Calculated properties

* monoclinic SnPb₄Se₄Te (010) surface (#8), 8.7 Å thick layer: LDA (remark: doubtful: it includes the strain energy of another functional's geometry) surface energy 0.44 J/m²
* monoclinic Ni₆CoHf₂ (001) surface (#12), 11.9 Å thick layer: optPBE-vdW (remark: doubtful: it includes the strain energy of another functional's geometry) surface energy 2.28 J/m²
* monoclinic Bi₂Ba₅O₂ (110) surface (#12), 10.3 Å thick layer: HSE06 surface energy 0.36 J/m²
* tetragonal Rh₃ScY₂ (101) surface (#123), 9.4 Å thick layer: WC (remark: doubtful: it includes the strain energy of another functional's geometry) surface energy 1.96 J/m²
* CoPt5 (P4/mmm), (101) surface, 10.6 Å film: LDA (remark: doubtful: it includes the strain energy of another functional's geometry) surface energy 2.37 J/m²
* Mg8Bi (I4/mmm), (001) surface, 8.9 Å film: HSE06 (remark: doubtful: it includes the strain energy of another functional's geometry) surface energy 0.66 J/m²
* RuRh3 (P63/mmc), (0001) surface, 6.5 Å film: HSE06 (remark: doubtful: it includes the strain energy of another functional's geometry) surface energy 2.43 J/m²
* Sc3Ga (P63/mmc), (10-10) surface, 10.7 Å film: MS0 (remark: doubtful: it includes the strain energy of another functional's geometry) surface energy 1.39 J/m²
* Ta4Ir (I4/m), (100) surface, 3.6 Å film: BEEF-vdW (remark: doubtful: it includes the strain energy of another functional's geometry) surface energy 2.70 J/m²
* SrAlSiH (P3m1), (11-20) surface, 12.6 Å film: HSEsol (remark: doubtful: it includes the strain energy of another functional's geometry) surface energy 1.06 J/m²
* monoclinic Pd₃Ca₂Sb₂ (100) surface (#12), 5.0 Å thick layer: r2SCAN+SOC (remark: doubtful: it includes the strain energy of another functional's geometry) surface energy 0.78 J/m²
* monoclinic Ga₂AgLa₈ (100) surface (#12), 18.1 Å thick layer: PBEsol surface energy 0.97 J/m²
* MgPt3 (Pm-3m), (111) surface, 11.3 Å film: PET-MAD-S 1.6 (machine-learned potential) surface energy 1.58 J/m²
* Ti4Fe5Ga (P4/mmm), (110) surface, 8.2 Å film: r2SCAN (remark: doubtful) surface energy 2.00 J/m²
* K2UO4 (I4/mmm), (001) surface, 6.6 Å film: HSE06 surface energy 0.19 J/m²
* tetragonal AlIn₈ (100) surface (#139), 20.3 Å thick layer: PET-MAD-S 1.6 (machine-learned potential) surface energy 0.40 J/m²
* tetragonal AlW₄Nb₅ (101) surface (#123), 12.7 Å thick layer: BEEF-vdW (remark: doubtful: it includes the strain energy of another functional's geometry) surface energy 3.14 J/m²
* CaPtAl (Pbcm), (010) surface, 3.8 Å film: r2SCAN surface energy 1.36 J/m²
* Ni6SiS2 (I4mm), (100) surface, 5.2 Å film: HISS (remark: doubtful: it includes the strain energy of another functional's geometry) surface energy 1.32 J/m²
* monoclinic ZnY₆Se₅ (010) surface (#12), 12.1 Å thick layer: PBEsol surface energy 0.99 J/m²
* orthorhombic AgRu₅Sc₆ (001) surface (#71), 13.5 Å thick layer: PBEsol surface energy 2.18 J/m²
* tetragonal Co₄TaTi₅ (110) surface (#123), 6.3 Å thick layer: MACE-MPA-0 (machine-learned potential) surface energy 1.92 J/m²
* EuPtGe3 (I4mm), (100) surface, 6.7 Å film: SevenNet-l3i5 (machine-learned potential) surface energy 0.62 J/m²
* LaScAgGa (F-43m), (110) surface, 5.1 Å film: HISS (remark: doubtful: it includes the strain energy of another functional's geometry) surface energy 0.93 J/m²